Simulation summary

3C-SiC, Zr-for-C substitution ($\mathrm{Zr_{C}}$), zero net charge, vacancy-interstitial-type complex with zirconium off-center, concentration 1x10^20 cm^-3 by HSE06 (partly with r2SCAN force constants) + T-matrix and Boltzmann transport (remark: the same calculation in r2SCAN missed its lab check; from a small supercell, whose images affect the defect strongly) => mean phonon-defect scattering rate from the mass change alone (2 THz) 0.63 ns⁻¹, mean phonon-defect scattering rate from the mass change alone (3 THz) 4.5 ns⁻¹, mean phonon-defect scattering rate from the mass change alone (4 THz) 26 ns⁻¹, mean phonon-defect scattering rate from the mass change alone (6 THz) 330 ns⁻¹, mean phonon-defect scattering rate from the mass change alone (8 THz) 99 ns⁻¹, mean phonon-defect scattering rate from the mass change alone (12 THz) 65 ns⁻¹
c-BP, C-for-B substitution ($\mathrm{C_{B}}$), +1 charge state, 1 × 10²⁰ defects per cm³, excluding phonon scattering by free carriers by PBEsol (partly with r2SCAN force constants) + T-matrix and Boltzmann transport (remark: the same calculation in r2SCAN missed its lab check on dopants that give free carriers) => mean phonon-defect scattering rate from the mass change alone (1.5 THz) 5.7e-05 ns⁻¹, mean phonon-defect scattering rate from the mass change alone (2 THz) 0.00018 ns⁻¹, mean phonon-defect scattering rate from the mass change alone (3 THz) 0.00098 ns⁻¹, mean phonon-defect scattering rate from the mass change alone (4 THz) 0.0034 ns⁻¹, mean phonon-defect scattering rate from the mass change alone (6 THz) 0.029 ns⁻¹, mean phonon-defect scattering rate from the mass change alone (8 THz) 0.10 ns⁻¹
beta-Si$_{3}$N$_{4}$, Ga-for-Si substitution ($\mathrm{Ga_{Si}}$), -1 charge state, 1 × 10²⁰ defects per cm³, excluding phonon scattering by free carriers by PBEsol (partly with r2SCAN force constants) + T-matrix and Boltzmann transport (remark: the same calculation in r2SCAN missed its lab check on dopants that give free carriers; this method makes the pure crystal's conductivity far too high) => mean phonon-defect scattering rate from the mass change alone (2 THz) 0.39 ns⁻¹, mean phonon-defect scattering rate from the mass change alone (3 THz) 2.9 ns⁻¹, mean phonon-defect scattering rate from the mass change alone (4 THz) 8.7 ns⁻¹, mean phonon-defect scattering rate from the mass change alone (6 THz) 77 ns⁻¹, mean phonon-defect scattering rate from the mass change alone (8 THz) 60 ns⁻¹, mean phonon-defect scattering rate from the mass change alone (12 THz) 46 ns⁻¹
GaAs, Mg-for-Ga substitution ($\mathrm{Mg_{Ga}}$), -1 charge state, 1 × 10²⁰ defects per cm³, excluding phonon scattering by free carriers by HSE06 (partly with r2SCAN force constants) + T-matrix and Boltzmann transport (remark: the same calculation in r2SCAN missed its lab check on dopants that give free carriers) => mean phonon-defect scattering rate from the mass change alone (0.5 THz) 0.0043 ns⁻¹, mean phonon-defect scattering rate from the mass change alone (1 THz) 0.077 ns⁻¹, mean phonon-defect scattering rate from the mass change alone (1.5 THz) 0.49 ns⁻¹, mean phonon-defect scattering rate from the mass change alone (2 THz) 2.9 ns⁻¹, mean phonon-defect scattering rate from the mass change alone (3 THz) 24 ns⁻¹, mean phonon-defect scattering rate from the mass change alone (4 THz) 5.6 ns⁻¹
wurtzite BeO [#186], Ge-for-Be substitution ($\mathrm{Ge_{Be}}$), +2 charge state, 1 × 10²⁰ defects per cm³, excluding phonon scattering by free carriers by PBEsol (partly with r2SCAN force constants) + T-matrix and Boltzmann transport (remark: the same calculation in r2SCAN missed its lab check on dopants that give free carriers) => mean phonon-defect scattering rate from the mass change alone (3 THz) 4.8 ns⁻¹, mean phonon-defect scattering rate from the mass change alone (4 THz) 30 ns⁻¹, mean phonon-defect scattering rate from the mass change alone (6 THz) 350 ns⁻¹, mean phonon-defect scattering rate from the mass change alone (8 THz) 87 ns⁻¹, mean phonon-defect scattering rate from the mass change alone (12 THz) 56 ns⁻¹, mean phonon-defect scattering rate from the mass change alone (16 THz) 74 ns⁻¹
GaP, Co-for-Ga substitution ($\mathrm{Co_{Ga}}$), defect density 1e20 cm-3, -1 charge state, 3 unpaired spins, electron-phonon scattering not included by r2SCAN + T-matrix and Boltzmann transport (remark: this method missed its lab check on dopants that give free carriers; leaves out scattering by the defect's spin or reorientation; the change in the bonds probably reaches beyond the atoms calculated) => mean phonon-defect scattering rate from the mass change alone (0.5 THz) 0.00022 ns⁻¹, mean phonon-defect scattering rate from the mass change alone (1 THz) 0.0039 ns⁻¹, mean phonon-defect scattering rate from the mass change alone (1.5 THz) 0.024 ns⁻¹, mean phonon-defect scattering rate from the mass change alone (2 THz) 0.11 ns⁻¹, mean phonon-defect scattering rate from the mass change alone (3 THz) 1.7 ns⁻¹
Ge, substitutional Pd ($\mathrm{Pd_{Ge}}$), neutral, defect concentration 1 × 10²⁰ cm⁻³ by r2SCAN + T-matrix and Boltzmann transport (remark: this method missed its lab check; the change in the bonds probably reaches beyond the atoms calculated; rough, as its electronic state depends on the k-points; rough, as an atom is too loosely held to be harmonic; rough, as its distortion may be an artifact of one k-point) => mean phonon-defect scattering rate from the mass change alone (0.5 THz) 0.0024 ns⁻¹, mean phonon-defect scattering rate from the mass change alone (1 THz) 0.047 ns⁻¹, mean phonon-defect scattering rate from the mass change alone (1.5 THz) 0.39 ns⁻¹, mean phonon-defect scattering rate from the mass change alone (2 THz) 3.9 ns⁻¹, mean phonon-defect scattering rate from the mass change alone (3 THz) 5.0 ns⁻¹, mean phonon-defect scattering rate from the mass change alone (4 THz) 1.8 ns⁻¹
α-Al2O3 [R-3c], P on Al's site, charge -2, P relaxed off the site, no free-carrier scattering, 1e20 defects/cm³ by HSE06 (partly with r2SCAN force constants) + T-matrix and Boltzmann transport (remark: the same calculation in r2SCAN missed its lab check on dopants that give free carriers) => mean phonon-defect scattering rate from the mass change alone (2 THz) 0.0016 ns⁻¹, mean phonon-defect scattering rate from the mass change alone (3 THz) 0.0091 ns⁻¹, mean phonon-defect scattering rate from the mass change alone (4 THz) 0.033 ns⁻¹, mean phonon-defect scattering rate from the mass change alone (6 THz) 0.30 ns⁻¹, mean phonon-defect scattering rate from the mass change alone (8 THz) 1.8 ns⁻¹, mean phonon-defect scattering rate from the mass change alone (12 THz) 2.4 ns⁻¹
AlSb, Si-for-Sb substitution ($\mathrm{Si_{Sb}}$), -1 charge state, 1 × 10²⁰ defects per cm³, excluding phonon scattering by free carriers by HSE06 (partly with r2SCAN force constants) + T-matrix and Boltzmann transport (remark: the same calculation in r2SCAN missed its lab check on dopants that give free carriers) => mean phonon-defect scattering rate from the mass change alone (0.5 THz) 0.035 ns⁻¹, mean phonon-defect scattering rate from the mass change alone (1 THz) 0.57 ns⁻¹, mean phonon-defect scattering rate from the mass change alone (1.5 THz) 3.4 ns⁻¹, mean phonon-defect scattering rate from the mass change alone (2 THz) 14 ns⁻¹, mean phonon-defect scattering rate from the mass change alone (3 THz) 69 ns⁻¹
Si, substitutional Ag ($\mathrm{Ag_{Si}}$), +1 charge state, 1 × 10²⁰ defects per cm³, excluding phonon scattering by free carriers by PBEsol (partly with r2SCAN force constants) + T-matrix and Boltzmann transport (remark: the same calculation in r2SCAN missed its lab check on dopants that give free carriers; rough, as its electronic state depends on the k-points; the force constants are rough; sensitive to a small gap between the defect's levels) => mean phonon-defect scattering rate from the mass change alone (1 THz) 0.31 ns⁻¹, mean phonon-defect scattering rate from the mass change alone (1.5 THz) 2.3 ns⁻¹, mean phonon-defect scattering rate from the mass change alone (2 THz) 14 ns⁻¹, mean phonon-defect scattering rate from the mass change alone (3 THz) 170 ns⁻¹, mean phonon-defect scattering rate from the mass change alone (4 THz) 54 ns⁻¹, mean phonon-defect scattering rate from the mass change alone (6 THz) 47 ns⁻¹
AlN, Ba-for-Al substitution ($\mathrm{Ba_{Al}}$), -1 charge state, 1 × 10²⁰ defects per cm³, excluding phonon scattering by free carriers by HSE06 (partly with r2SCAN force constants) + T-matrix and Boltzmann transport (remark: the same calculation in r2SCAN missed its lab check on dopants that give free carriers; from a small supercell, whose images affect the defect strongly) => mean phonon-defect scattering rate from the mass change alone (2 THz) 3.0 ns⁻¹, mean phonon-defect scattering rate from the mass change alone (3 THz) 32 ns⁻¹, mean phonon-defect scattering rate from the mass change alone (4 THz) 320 ns⁻¹, mean phonon-defect scattering rate from the mass change alone (6 THz) 120 ns⁻¹, mean phonon-defect scattering rate from the mass change alone (8 THz) 59 ns⁻¹, mean phonon-defect scattering rate from the mass change alone (12 THz) 72 ns⁻¹
beta-Ga$_{2}$O$_{3}$ [#12], Cl-for-O substitution ($\mathrm{Cl_{O}}$), 1 × 10²⁰ defects per cm³ in charge state +1, on the three-coordinate oxygen site next to two octahedrally coordinated gallium atoms, excluding scattering by free carriers by HSE06 (partly with r2SCAN force constants) + T-matrix and Boltzmann transport (remark: the same calculation in r2SCAN missed its lab check on dopants that give free carriers; the longest shear waves are probably too slow) => mean phonon-defect scattering rate from the mass change alone (1 THz) 0.0059 ns⁻¹
rutile SnO2 [P42/mnm], Fe on Sn's site, charge +1, 3 unpaired electrons, no free-carrier scattering, 1e20 defects/cm³ by HSE06 (partly with r2SCAN force constants) + T-matrix and Boltzmann transport (remark: the same calculation in r2SCAN missed its lab check on dopants that give free carriers; leaves out scattering by the defect's spin or reorientation; the change in the bonds probably reaches beyond the atoms calculated) => mean phonon-defect scattering rate from the mass change alone (1.5 THz) 0.21 ns⁻¹, mean phonon-defect scattering rate from the mass change alone (2 THz) 0.71 ns⁻¹, mean phonon-defect scattering rate from the mass change alone (3 THz) 4.4 ns⁻¹, mean phonon-defect scattering rate from the mass change alone (4 THz) 21 ns⁻¹, mean phonon-defect scattering rate from the mass change alone (6 THz) 42 ns⁻¹, mean phonon-defect scattering rate from the mass change alone (8 THz) 31 ns⁻¹
wurtzite ZnO [P63mc], Ge on Zn's site, charge +2, no free-carrier scattering, 1e20 defects/cm³ by r2SCAN + T-matrix and Boltzmann transport (remark: this method missed its lab check on dopants that give free carriers; the longest shear waves are probably too slow) => mean phonon-defect scattering rate from the mass change alone (0.5 THz) 0.00015 ns⁻¹, mean phonon-defect scattering rate from the mass change alone (1 THz) 0.0024 ns⁻¹
InAs, Fe-for-In substitution ($\mathrm{Fe_{In}}$), neutral defect with 5 unpaired electrons, concentration 1 × 10²⁰ cm⁻³ by PBEsol (partly with r2SCAN force constants) + T-matrix and Boltzmann transport (remark: the same calculation in r2SCAN missed its lab check; leaves out scattering by the defect's spin or reorientation; the host's gap nearly or wholly closes in this functional) => mean phonon-defect scattering rate from the mass change alone (0.5 THz) 0.020 ns⁻¹, mean phonon-defect scattering rate from the mass change alone (1 THz) 0.52 ns⁻¹, mean phonon-defect scattering rate from the mass change alone (1.5 THz) 9.7 ns⁻¹, mean phonon-defect scattering rate from the mass change alone (2 THz) 20 ns⁻¹
bixbyite In$_{2}$O$_{3}$, P-for-O substitution ($\mathrm{P_{O}}$), 1×10²⁰ cm⁻³ defects in the +5 charge state, P displaced on relaxation into an interstitial–vacancy-like pair, without phonon–carrier scattering by HSE06 (partly with r2SCAN force constants) + T-matrix and Boltzmann transport (remark: the same calculation in r2SCAN missed its lab check on dopants that give free carriers; rough, as an atom is too loosely held to be harmonic) => mean phonon-defect scattering rate from the mass change alone (0.5 THz) 0.00025 ns⁻¹, mean phonon-defect scattering rate from the mass change alone (1 THz) 0.0038 ns⁻¹, mean phonon-defect scattering rate from the mass change alone (1.5 THz) 0.019 ns⁻¹, mean phonon-defect scattering rate from the mass change alone (2 THz) 0.059 ns⁻¹, mean phonon-defect scattering rate from the mass change alone (3 THz) 0.23 ns⁻¹, mean phonon-defect scattering rate from the mass change alone (4 THz) 0.29 ns⁻¹